compound & space group & functional & average first-shell bond length around the S site [Å] \\
\hline
Ta$_{3}$VS$_{10}$ & Pm, monoclinic & GGA-PBEsol & 2.498 \\
α′-digallium trisulfide & Cc, monoclinic & GGA-PBE & 2.334 \\
LaAlTa$_{2}$S$_{8}$ & C2, monoclinic & r²SCAN & 2.390 \\
Ge$_{2}$Sb$_{2}$S$_{5}$ & Cm, monoclinic & GGA-PBE & 2.801 \\
S$_{3}$Cl$_{2}$ (dichlorotrisulfane) & P2$_{1}$/c, monoclinic & r²SCAN+D3(BJ) & 2.514 \\
ScLuAl$_{2}$S$_{6}$ & P2$_{1}$/c, monoclinic & r²SCAN & 2.411 \\